DFT results

At the DFT (r2SCAN) level, PdCoNiAuIn6 [Pm] shows a mean separation ⟨d⟩ between nickel and its 11 closest neighbors of 2.827 angstrom and a mean separation ⟨d⟩ between cobalt and its 11 closest neighbors of 2.832 angstrom. According to DFT (r2SCAN), Ti4Co3Ni [Amm2] has a mean separation ⟨d⟩ between nickel and its 11 closest neighbors of 2.659 angstrom. According to DFT (PBEsol), Ni3PdTi4 [Cm] has a mean separation ⟨d⟩ between nickel and its 11 closest neighbors of 2.635 angstrom and a mean separation ⟨d⟩ between palladium and its 11 closest neighbors of 2.647 angstrom.